Calculated properties

| Compound | Space group | System | Method | Remark | Result |
|---|---|---|---|---|---|
| LuAl3C3 | P63/mmc | - | r2SCAN+rVV10 | - | V/N 12.0 Å³ per atom |
| HgGa4P4Se | R3m | Ge on P's site | a hydrogen-like model (on r2SCAN's band mass) | a hydrogen-like estimate | acceptor charge transition level referenced to the VBM 0.05 eV; deepest defect transition level, from the nearer of the VBM and CBM 0.05 eV |